formula; symmetry; case; theory; remark; result; observed
CsKSb2SSe3; P1; -2.25% biaxial strain parallel to (001); GGA-PBEsol; -; "energy relative to the unstrained cell 2.179 meV/atom; mean in-plane stress, positive in tension -0.441 GPa"; -
Rb4Sr4AsPBi2; I4mm; -; HSEsol; without LO-TO splitting; highest zone-center phonon 193 cm⁻¹; -
Mg2CdSc6In3; C2/m; -; HISS; -; volume 22.3 Å³ per atom; -
Li6AsP; P-6m2; -; PET-OMat-S (machine-learned potential); -; volume 15.3 Å³ per atom; -
Ca2Pd3In; R-3m; -; MACE-MPA-0 (machine-learned potential); -; volume 20.8 Å³ per atom; -
Pb3SnS4; Amm2; +1.6% biaxial strain in the (001) plane; HSE06 hybrid DFT; -; computed smallest direct gap 1.523 eV; -
cubic ZrC; -; -; GGA-PBEsol; -; bulk modulus 237 GPa; bulk modulus 209 GPa (ultrasonic)
TiNbSiGe; Pmm2; -; r2SCAN meta-GGA; -; "density of states within about 0.2 eV of the Fermi level 0.552 states/eV per atom; mean Fermi velocity 4.911 10⁵ m/s; Drude plasma energy (mean over directions) 5.502 eV; resistivity times mean free path, ρλ (mean over directions) 10.34 10⁻¹⁶ Ω m²"; -
BaIrRhO6; P312; uniaxially strained by -1% along [0001]; r2SCAN meta-GGA; without LO-TO splitting; highest zone-center phonon 698 cm⁻¹; -
Sr2AgHg; Amm2; -; HSE06 hybrid DFT; -; computed band gap 0.00 eV; -
Ga2AlPAs2; I-4m2; -; DD-r2SCANH; -; computed smallest direct gap 2.249 eV; -
Co2Si; Fm-3m; -; r2SCAN meta-GGA; -; "density of states within about 0.2 eV of the Fermi level 1.251 states/eV per atom; mean Fermi velocity 3.122 10⁵ m/s; spin polarisation near the Fermi level -57.11 %; largest spin moment on one atom 0.466 μB"; -